According to r2SCAN meta-GGA, NaGaH4 (Cmcm) has a shear modulus of elasticity of 7.6 GPa and a Young's modulus (Y) of 19 GPa.
At the r2SCAN meta-GGA level, Y7Fe16Co6 (No. 225) shows a density ρ of 6.85 g/cm3, a cohesive energy Ec of 4.59 eV per atom and a N(EF) of 0.827 per eV per atom.
According to r2SCAN meta-GGA, BaTh2P2 (I4/mmm) has a volume of 32.1 A^3/atom.
At the r2SCAN+D4 level, PH4Cl3 (P-1) shows a density ρ of 1.80 g/cm3.
At the r2SCAN meta-GGA level, EuPtSb (Pnma) shows a shear modulus of elasticity of 43 GPa and a Young's modulus (Y) of 112 GPa.
At the GGA-PBE level, KAl2S2I3 (No. 2) (ISPIN = 1) shows a calculated band gap Eg of 3.70 eV.
At the r2SCAN+U level, Fe3GeO6 (Ima2) shows a density ρ of 5.15 g/cm3, a decomposition energy ΔEd (compound minus competing phases) of 52 meV/atom and a N(EF) of 0.08 per eV per atom.
According to GGA-PBE, Ta3WB3C (No. 63) has a magnetization M of 0.00 μ_B/atom.
At the r2SCAN meta-GGA level, MnTc2N3 (No. 123) shows a density ρ of 7.68 g/cm3, a decomposition energy ΔEd (compound minus competing phases) of 182 meV/atom, a cohesive energy Ec of 5.14 eV per atom and a N(EF) of 0.46 per eV per atom.
At the r2SCAN meta-GGA level, Sc2Bi (No. 194) (ISPIN = 1) shows a shear modulus of elasticity of 21 GPa and a Young's modulus (Y) of 57 GPa.
According to r2SCAN meta-GGA, Fe2InSe2 (No. 12) has a volume of 21.2 A^3/atom.
At the r2SCAN+U level, Ba3Co2FeO8 (No. 11) shows a maximum on-site magnetic moment of 3.84 μB, a μ0M of 0.00 T and a min(E_non-FM) − EFM of -170 meV per magnetic atom.